dissociation of HfF2Cl into HfFCl and F in the gas phase / PBE0-D3(BJ)//ωB97X-D3(BJ) (remark: not checked against measurements) / bond dissociation energy at 0 K 6.77 eV
indium gallium zinc oxide [P2/m, no. 10], Ga vacancy paired with a H interstitial defect, Ga and Zn ordered in rows, charge -2, Cs symmetry, local vibrational mode: the highest of 3, mainly a stretch of O-H / r2SCAN / harmonic frequency shift on replacing the defect's hydrogen with deuterium -928.2 cm⁻¹ / H/D wavenumber ratio in the harmonic approximation on deuteration of the defect 1.373 / harmonic wavenumber shift Δν for ¹⁸O-for-¹⁶O substitution at one oxygen atom 0.98 Å from the defect's hydrogen -11.4 cm⁻¹
heavily doped GaAs (F-43m) with 3.7% substitution of As by Si ([Si] = 8.1×10²⁰ cm⁻³), periodic charge-neutral doping, pristine r2SCAN lattice constants, SOC not included / TASK on r²SCAN geometries (remark: not checked against measurements) / penetration of the Fermi level into the valence band 0.261 eV / depth of E_F below the CB edge 1.755 eV
a-HfO2 (6.7 OH/nm²), reaction O-H* + HfCp2Me2 → O-Hf(C5H5)Me2* + CpH (HfCp2Me2 = bis(cyclopentadienyl)dimethylhafnium) at a full inhibitor layer of (dimethylamino)trimethylsilane (bound by SiMe3(NMe2) + H* → SiC3H9* + C2H7N; 2.5 per nm²), less one molecule per cell,, cell footprint 1.19 nm² / r²SCAN+rVV10 (remark: not checked against measurements; one patch of a glass that a learned potential made) / ΔE, separated reactants → adsorbed products -1.09 eV / reaction energy to the fully separated products, referenced to the separated reactants -0.68 eV
one Cr atom on free-standing monolayer 1H-MoSe2 with a vacancy of one Mo and three of its Se neighbours (cut from the upper face), where it lands from above, in a periodic sheet of 77 atoms / r²SCAN+rVV10 / HOMO level, with the atom-side vacuum level as zero -5.42 eV / E_LUMO − E_vac (atom side) -4.95 eV
gas-phase reaction SiH3(NiPr2) + HF → SiH3F + HNiPr2 / ωB97M(2)//PBE0-D3(BJ) (remark: not checked against measurements) / reaction enthalpy change, ΔH_rxn (298 K) -86.8 kJ mol⁻¹
niobium monoarsenide [I41md, no. 109], self-supporting film (orientation (001), thickness 0.59 nm), thickness: 4 atomic layers, termination: asymmetric (Nb on top), top-side adsorbate: ordered N at 8.3 atoms/nm², temperature: 300 K, transport axis: in-plane <100> with the higher conductance / r2SCAN (remark: not checked against measurements) / ballistic-limit G/W 6.07 G₀/nm / Sharvin conductance per unit cross section G_Sh/A 0.798 ×10¹⁵ S/m² / ballistic conductance per unit area relative to bulk 15.8 / σ/σ_bulk in the constant relaxation time approximation with τ = τ_bulk 11.8
Hf0.5Zr0.5O2 (polar orthorhombic Pca2₁) doped with Sc on 12.5% of the cation sublattice and charge-balanced by vacancies on 3.12% of O sites, Hf14Zr14Sc4O62 SQS (one configuration), (001) film, in-plane strain 0% biaxial, single domain, long axis labelled 1, polarization axis labelled 3 with its sense taken from the fluorite parent / r2SCAN (remark: not checked against measurements) / piezoelectric coefficient e31 -0.24 C m⁻² / piezoelectric coefficient e32 -1.37 C m⁻² / piezoelectric coefficient e15 0.00 C m⁻² / piezoelectric coefficient e24 0.73 C m⁻²
reaction Al(N(CH3)2)(Cp)* → Al(Cp)* + N(CH3)2* on Al-terminated Al3Ta(110) / harmonic transition-state theory on r²SCAN+rVV10//rev-vdW-DF2 (remark: the same calculation in rev-vdW-DF2 missed its lab check on barriers) / 200 °C forward rate constant, log10(k/s⁻¹) 1.2 / 300 °C forward rate constant, log10(k/s⁻¹) 3.3 / 400 °C forward rate constant, log10(k/s⁻¹) 4.8 / log10 of the site-normalized backward rate constant in s⁻¹ at unit coverages, 300 °C 7.6
gas-phase reaction HfCp2Cl2 + Si(OH)(CH3)(OSiH3)2 → Hf(OSi(CH3)(OSiH3)2)Cp2Cl + HCl, second reactant: a molecular model of a silanol beside a methyl; surface modeled: a low-k organosilicate / r²SCAN-D4//ωB97X-D3(BJ) (remark: not checked against measurements) / enthalpy change from reactants to products at 298 K 1.1 kJ mol⁻¹
clean (2 × 1) Si(001) surface, band of the rock of GeH3 bonded to Ge (2 modes per cell) at the reacting site after the step GeH4(g) → GeH3* + H* (at neighbouring atoms of two dimers in one row (bare Ge and bare Ge)), cell covering 2.4 square nanometres / rev-vdW-DF2 (remark: not checked against measurements; the product may have lower forms) / IR band intensity per simulation cell (electric field along the surface normal) 0.6 km/mol
a shorted capacitor of tetragonal (P4mm) BaTiO3 (001) between SrO-ended SrRuO3(001) electrodes, 17 cation planes thick, ending in TiO2, cubic perovskite SrRuO3 strained to fit the film, abrupt single-domain model, with Hf in place of all the outermost cations at its top interface, at the top electrode / RPBE on r²SCAN+rVV10 geometries (remark: the same calculation in r2SCAN+rVV10 missed its lab check; a band edge may be pinned at the Fermi level; includes any change in the interface's bonding) / Φ_n(P away from electrode) − Φ_n(P toward electrode) 0.60 eV
rutile titanium(IV) oxide [P42/mnm, no. 136], oxygen–titanium divacancy, charge -1, spin 1/2, about C1 symmetry, nucleus: Ti with 6 O at 1.84 to 2.15 Å, 3.23 Å from the atom with the most spin / r²SCAN on HSE06 geometries (remark: this charge is never the stable one; in a test radical the isotropic part was over 25% off the all-electron value) / isotropic hyperfine parameter a for ⁴⁷Ti 1.00 MHz / A_dip(⁴⁷Ti) (A∥ = A_iso + 2A_dip) -0.14 MHz
a-SiCN:H with 39 at.% H (modeled as Si36N22C28H54), reaction Si-C + HCl → Si-Cl + H-C of one molecule with one Si-C bond, at one 1.89 Å bond picked for a low transition state and for a low product, with the attacked Si bonded to 1 H, 1 N and 2 C, and the leaving C to 1 H and 3 Si at angles of 90°, 110° and 146° to the bond / PBE0-D3(BJ) on r²SCAN+rVV10 geometries (remark: not checked against measurements; the glass is a bond-switching model) / energy of the unreacted molecule adjacent to the bond vs. the isolated molecule and guest-free glass -0.45 eV
the reaction chd* → cyclo[CH2CHCHCHCHCH]* + H* on Mo/N-terminated β-Mo2N(001), chd: 1,3-cyclohexadiene / harmonic transition-state theory on rev-vdW-DF2 (remark: this method missed its lab check on barriers) / 200 °C forward rate constant, log10(k/s⁻¹) 7.9 / 300 °C forward rate constant, log10(k/s⁻¹) 8.8 / 400 °C forward rate constant, log10(k/s⁻¹) 9.5 / log10 of the site-normalized backward rate constant in s⁻¹ at unit coverages, 300 °C 4.9 / log10 of the reactive sticking coefficient at 300 °C 0.0
rhodium aluminide [Pm-3m, no. 221], neutral Rh vacancy, Δμ_Rh = 0 relative to the pure element / r²SCAN+rVV10 on rescaled r²SCAN geometries (remark: not checked against measurements) / E_form 2.02 eV
gas-phase dissociative electron attachment e⁻ + GeMe3Cl → GeMe3 + Cl⁻ / ωB97M-V//ωB97X-D3(BJ) (remark: not checked against measurements) / 0 K thermochemical limit for the reaction 0.92 eV
gaseous WO2(OMe)⁻, singlet, anion of: methoxodioxotungsten / ωB97X-D3(BJ) / zero-point energy E_ZP 1.280 eV / harmonic wavenumber of the lowest-frequency vibration 79 cm⁻¹ / harmonic wavenumber of the highest-frequency mode 3066 cm⁻¹
gas-phase dissociative ionization e⁻ + SiCl2(NEtMe) → SiCl(NEtMe)⁺ + Cl + 2 e⁻ / PBE0-D3(BJ)//ωB97X-D3(BJ) (remark: not checked against measurements) / 0 K thermochemical limit for the reaction 11.08 eV
pristine Cu(111), reaction Mo(NtBu)2(NMe2)2 → C12H29MoN4* + H* (by C-H scission; Mo(NtBu)2(NMe2)2 = bis(tert-butylimido)bis(dimethylamido)molybdenum), cell footprint 1.48 nm² / r²SCAN+rVV10 / Bader charge on the reacting C atom in the transition state 0.43 e / Bader charge on the reacting H atom in the transition state -0.22 e
CH2NC adsorbate on a Ni/Si-terminated NiSi(010) slab (bulk axes b < a < c) / r²SCAN+rVV10//rev-vdW-DF2 (remark: the same calculation in rev-vdW-DF2 missed its lab check) / formation energy relative to CH4(g), NH3(g) and H2(g) 2.92 eV
wurtzite GaN [P63mc], F on N's site, neutral, F relaxed off the site, like an interstitial beside a vacancy, 1e20 defects/cm³, averaged over directions / PBEsol (partly with r²SCAN force constants) + T-matrix and Boltzmann transport (remark: the same calculation in r2SCAN missed its lab check) / LTC at 300 K with the defect modelled solely by its mass difference ΔM 224 W/(m·K) / lattice thermal conductivity κ_L at 300 K including only the force-constant perturbation of the defect 76.2 W/(m·K)
SrTiO3–BaTiO3 perovskite superlattice with (110) orientation, 1 and 3 cation planes in turn, stress-free, space group Pm, pseudocubic axes a ≤ b, single domain at 0 K and fixed strain / r²SCAN+rVV10 with PBEsol's Born charges and ε∞ (remark: this method missed its lab check; the cell is polar, so this may be a frozen ferroelectric's response; omits the quantum motion that keeps real SrTiO3 non-polar) / smallest principal static dielectric constant ε_s,min 39.1 / principal static dielectric constant ε_2 (ε_1 ≤ ε_2 ≤ ε_3) 72.5 / static dielectric constant ε_s (largest principal component) 100
gas-phase ligand-exchange reaction TiBr4 + SiCl4 → TiBr3Cl + SiBrCl3 / PBE0-D3(BJ)//ωB97X-D3(BJ) (remark: not checked against measurements) / enthalpy change from reactants to products at 298 K 6.8 kJ mol⁻¹
wurtzite GaN with Er on 16.7% of the cation sites, stress-free, one quasi-random Ga40Er8N48 cell, uniform polarization reversal through the layered hexagonal structure / r2SCAN (remark: not checked against measurements) / polarisation switching barrier 365.8 meV per formula unit / energy difference between the reversed and initial states at fixed dopant positions 2.4 meV per formula unit / half of the polarisation reversal 2P_s along the c-axis 121.2 μC/cm2
initially adsorbate-free β-Ga2O3(010) surface in a rearranged configuration, carrying adsorbed H at 20.4/nm², simulation cell with a 1.37 nm² cross-section parallel to the surface / r²SCAN+rVV10 (remark: a rebuilt layer, which a real surface needn't reach) / mean net atomic charge (Bader) before modification, surface Ga that gains 1 added H neighbours 1.94 e / q_Ga from Bader analysis, averaged over surface Ga with 1 bonded added H, after modification 1.70 e / d_bb(Ga–O), mean over intact back bonds, before modification, surface Ga bonded to 1 added H 1.960 Å / ⟨d(Ga–O)⟩ of the intact back bonds after modification for surface Ga bonded to 1 of the added H atoms 1.913 Å
Cu atom at the [1-100]-axis symmetric tilt grain boundary on the (11-23) plane of hcp Ru, solute swapped for a Ru atom 3.1 Å from the plane of the boundary, one per 0.83 nm² of boundary area / r2SCAN (remark: this method missed its lab check) / solute segregation energy, referenced to a substitutional site in bulk Ru (negative values favour segregation) -0.29 eV
HfO2 (polar orthorhombic Pca2₁) doped with Ca on 3.12% of the cation sublattice and charge-balanced by vacancies on 1.56% of O sites, (001) epitaxial film, biaxial strain of +2%, alloy modelled by one Hf31CaO63 SQS, spatially uniform switching where the spacer layers turn polar and the polar layers turn into spacers / HSE06 on r²SCAN+rVV10 geometries / calculated electronic band gap (at the transition state) 5.37 eV
Sc-substituted rutile TiO2 (8-f.u. supercell, 2 Sc_Ti, 1 oxygen vacancy), epitaxial (110) film at 0% biaxial strain, lowest in energy of the configurations tested, Imm2, referred to ideal rutile axes, a ≤ b, mechanically clamped monodomain at 0 K / LDA (remark: the same calculation in r2SCAN+rVV10 missed its lab check; for one orientation of the dopants; undoped rutile TiO2 comes out much too soft) / average total (electronic + ionic) dielectric constant 37.6 / out-of-plane static dielectric constant 20.9 / static dielectric constant along a 36.9 / total (electronic + ionic) dielectric constant along b 36.9 / static dielectric constant along c 39.0
bare, unpassivated (110) RuAl, Si atom (bonded to N and 3 C; one of 2 alike) of intact adsorbed SiMe3(NHSiMe3), 1.00 nm⁻² coverage / r²SCAN ΔSCF on r²SCAN+rVV10 geometries (remark: not checked against measurements; at best metastable, as a reacted form is lower; the hole is probably overscreened in this small cell) / core-level Si 2p3/2 binding-energy shift (relative to Si bonded to N and 3 C in gaseous SiMe3(NHSiMe3), after adding the adsorbate-free surface's work function) -0.41 eV / final-state (screening) part of the Si 2p3/2 shift (relative to Si bonded to N and 3 C in gaseous SiMe3(NHSiMe3), after adding the adsorbate-free surface's work function) -1.50 eV
ZnO (P63mc) with In on 6.25% of the Zn sites (2.6×10²¹ cm⁻³), periodic array of neutral dopants, at the undoped r2SCAN lattice, no spin-orbit coupling / r2SCAN (remark: not checked against measurements) / ratio of doped to pristine band group velocity at the Fermi level, with supercell folding corrected for 0.96 / Bloch spectral weight of the unfolded band at the Fermi level E_F 88 % / contribution of indium orbitals to the band on the Fermi surface (FS) 15 % / site-projected band weight at the Fermi surface (replaced atom, before doping) 2.6 %
gas-phase reaction SnF3(OH) → SnF2(OH) + F / a collision-limit estimate on CCSD(T)//PBE0-D3(BJ) (remark: not checked against measurements) / log10(k∞,max/s⁻¹) at 200 °C -33.1 / log10(k∞,max/s⁻¹) at 300 °C -24.3 / log10(k∞,max/s⁻¹) at 400 °C -18.1